Calculated properties

the gas-phase insertion ScCl3 + GeH2 → Sc(GeH2Cl)Cl2 | ωB97X-D3(BJ) | r(Sc–Cl) of the reacting bond in the first reactant 2.27 Å | MBO of the reacting Sc–Cl bond in reactant 1 1.09 | Sc partial charge in the first reactant (Hirshfeld scheme) 0.70 e